Computed values

We ran PBEsol on interstitial C at the metastable form of the coincidence interface of tetragonal MoSi2(110) with O-terminated α-quartz SiO2(0001) (solute coverage 1 atom per 1.59 nm², 9:7 coincidence cell, 19° rotation, SiO$_{2}$ strained 4.4% and 4%) (remark: the same calculation in r2SCAN missed its lab check; an idealized interface, with no sites tried inside the SiO2; the partner has distorted; the clean interface may be only metastable; the conductor would break within itself first; the fracture surfaces are metastable; the bare oxygen-rich face may have a lower form) and found that its Rice-Wang change in the work of separation per solute atom (negative if embrittling) (solute on the MoSi2 fracture surface) is 0.43 eV. We ran LC-ωPBE-D3(BJ)/SMD//B3LYP-D4 with no outer waters and a literature proton hydration energy on the aqueous half-reaction [RuO2(H2O)4]²⁺ + 2 e⁻ ⇌ [Ru(OH)4(H2O)2] (remark: the same calculation in ωB97M-V/SMD missed its lab check; the method's mean absolute error on like measurements is 0.44 V) and found that its standard reduction potential vs SHE is 1.66 V. We ran r2SCAN+rVV10 on HexSH adsorbed on TiN(111), with a full layer of NH in the places of the next N (intact molecule, surface coverage 0.68 nm^-2) (remark: an idealized termination) and found that its net Bader charge on the adsorbate is -0.01 e and its work function change on adsorption is 0.08 eV. We ran B2GP-PLYP-D3(BJ)//ωB97X-D3(BJ) on gaseous Mo(allyl) (name: (allyl)molybdenum) and found that its electronic energy of the sextet relative to the quartet is 0.43 eV. We ran r2SCAN+rVV10 on the reaction Ti-O + H2 → Ti-H + H-O of one molecule with one Ti-O bond in a-TiO$_{2}$ (in the pre-reaction complex at one representative 1.92 Å Ti–O bond, attacked Ti coordinated by 6 O, leaving O by 3 Ti at 97° and 155° to that bond) (remark: a learned potential made the glass; other bonds change too) and found that its Bader charge of the attacked Ti is 2.30 e, its Bader charge of the leaving O is -1.18 e, its Bader charge of the molecule's attacking H is 0.06 e and its Bader charge of the transferred H is -0.06 e. When the etch step (*O)2SiF2 + PF5(g) → (*O)SiF3 + *OPF4 (PF5 breaking the Si-O back bond; once the site has reacted with 1 HF) on α-cristobalite SiO$_{2}$(101) slab terminated by 4.9 single Si–OH groups per nm² of surface (cell area 1.63 nm²) is calculated with transition-state theory on RPBE//r2SCAN+rVV10 (remark: r2SCAN+rVV10 missed its lab check on barriers; a barrierless path may exist), the log10 of the rate of crossing the barrier in s⁻¹ (from the gas at 1 Torr, per free site, 25 °C) is -46.9, the log10 of the rate of crossing the barrier in s⁻¹ (from the gas at 1 Torr, per free site, 250 °C) is -27.3 and the log10 of the rate of crossing the barrier in s⁻¹ (from the gas at 1 Torr, per free site, 600 °C) is -16.6. When a Ge dangling bond (backed by three Ge) near the interface of HfO2 on Ge(001) (0.7 Å into the Ge from interface 2, the lower (001) face of Ge against HfO2, total charge +1, reaction: Ge-H + H on an anion → bare Ge + H2) is calculated with r2SCAN (remark: one path at one site in one model; the H2 is bound to the site; not checked against measurements), the energy of the initial state relative to the neutral dangling bond alone, H2 in the gas and a hole at the valence edge of Ge is -1.82 eV. When $\mathrm{H_{i}}$–$\mathrm{Ti_{Hf}}$ in HfO$_{4}$Si [I4$_{1}$/amd] (charge +1, C1 symmetry, local vibrational mode: the 3rd highest of 4, a bend or wag of H across its bond to O, in a phonon gap) is calculated with r2SCAN (remark: its lab check passed, but had no case like this), the isotope shift of the harmonic wavenumber (¹⁸O in place of ¹⁶O at an O 0.99 Å from the defect's H) is -11.0 cm-1. When O-vacancy defect in a-InGaZnO$_{4}$ cooled at 3 K ps⁻¹ (168-atom supercell, sample 1) is calculated with HSE06 (relaxed in HSE06) (remark: a learned potential made the glass; not checked against measurements; the highest saddle's energy is only estimated), the long-range migration barrier from the deepest site (charge +2) is 1.54 eV. We ran PBEsol on randomly placed interstitial H atoms in NiAl [Pm-3m] (6.1 per 100 lattice sites) and found that its shortest distance from H to the nearest H is 2.34 Å, its shortest distance from H to the nearest Al is 1.90 Å, its shortest distance from H to the nearest Ni is 1.52 Å, its shortest distance from Al to the nearest Al is 2.77 Å, its shortest distance from Al to the nearest Ni is 2.39 Å and its shortest distance from Ni to the nearest Ni is 2.56 Å. When the reaction GaCl$_{2}$(OSiH$_{3}$)(g) → GaCl(OSiH$_{3}$)(g) + Cl(g) is calculated with ωB97M-V//ωB97X-D3(BJ) (remark: not checked against measurements), the bond dissociation energy at 0 K is 4.17 eV. We ran DD-PBE0 on interstitial hydrogen in amorphous indium gallium oxide (In:Ga = 1:5) (180-atom supercell, sample 1) (remark: a learned potential made the glass; the activation energy is too high, to judge by measurements) and found that its long-range migration barrier from the deepest site (charge +1) is 1.44 eV.